{"formula": "Cu2MgP4", "sg": "Fddd, orthorhombic", "xc": "DFT-r2SCAN", "magnitude of C_Q(Cu) [MHz]": 13.9, "highest-frequency Cu NQR line [MHz]": 6.95, "electric field gradient V_zz at P [×10²¹ V/m²]": -9.15, "P-site field-gradient asymmetry parameter": 0.91}
{"formula": "CaCuF4", "sg": "Pnc2, orthorhombic", "xc": "r2SCAN+U", "magnitude of C_Q(Cu) [MHz]": 132, "highest-frequency Cu NQR line [MHz]": 67.4}
{"formula": "Fe2Nb8PdSb4", "sg": "I-42m, tetragonal", "xc": "DFT-r2SCAN", "magnitude of C_Q(Sb) [MHz]": 64.7, "highest-frequency Sb NQR line [MHz]": 19.3}
{"formula": "Al4Cu3La2Zn", "sg": "P-4m2, tetragonal", "xc": "DFT-r2SCAN", "magnitude of C_Q(Zn) [MHz]": 11.6, "highest-frequency Zn NQR line [MHz]": 3.47}
{"formula": "MgRh2PdB", "sg": "P4/mmm", "xc": "DFT-r2SCAN", "magnitude of C_Q(B) [MHz]": 0.380, "highest-frequency B NQR line [MHz]": 0.190}
{"formula": "melilite-type Ge2OS6Sr2Zn", "xc": "DFT-r2SCAN", "magnitude of C_Q(Zn) [MHz]": 2.80, "highest-frequency Zn NQR line [MHz]": 0.841, "electric field gradient V_zz at Ge [×10²¹ V/m²]": 7.40, "Ge-site field-gradient asymmetry parameter": 0.75, "magnitude of C_Q(Ge) [MHz]": 35.1, "highest-frequency Ge NQR line [MHz]": 5.57}
{"formula": "I2Se2TiV", "sg": "Imm2, orthorhombic", "xc": "r2SCAN+rVV10", "magnitude of C_Q(V) [MHz]": 3.78, "highest-frequency V NQR line [MHz]": 0.732}
{"formula": "BaOSeZn", "sg": "P63mc, hexagonal", "xc": "DFT-r2SCAN", "magnitude of C_Q(Zn) [MHz]": 21.2, "highest-frequency Zn NQR line [MHz]": 6.35, "electric field gradient V_zz at O [×10²¹ V/m²]": 5.87, "O-site field-gradient asymmetry parameter": 0.00, "magnitude of C_Q(O) [MHz]": 3.63, "highest-frequency O NQR line [MHz]": 1.09}
{"formula": "As2GaK2Na", "sg": "Ibam, orthorhombic", "xc": "r2SCAN+rVV10", "magnitude of C_Q(Na) [MHz]": 2.64, "highest-frequency Na NQR line [MHz]": 1.33, "electric field gradient V_zz at Ga [×10²¹ V/m²]": 0.44, "Ga-site field-gradient asymmetry parameter": 0.05, "magnitude of C_Q(Ga) [MHz]": 1.80, "highest-frequency Ga NQR line [MHz]": 0.903}
{"formula": "LiMoO6P", "sg": "Pbcn, orthorhombic", "xc": "DFT-r2SCAN", "magnitude of C_Q(Mo) [MHz]": 5.18, "highest-frequency Mo NQR line [MHz]": 1.39, "electric field gradient V_zz at P [×10²¹ V/m²]": -2.69, "P-site field-gradient asymmetry parameter": 0.99}
{"formula": "CuGaF6", "sg": "R-3", "xc": "DFT-r2SCAN", "magnitude of C_Q(Ga) [MHz]": 1.81, "highest-frequency Ga NQR line [MHz]": 0.903, "electric field gradient V_zz at F [×10²¹ V/m²]": 16.7, "F-site field-gradient asymmetry parameter": 0.35}
{"formula": "HfN4NbSc2", "sg": "P2/m, monoclinic", "xc": "DFT-r2SCAN", "magnitude of C_Q(Nb) [MHz]": 11.6, "highest-frequency Nb NQR line [MHz]": 1.81}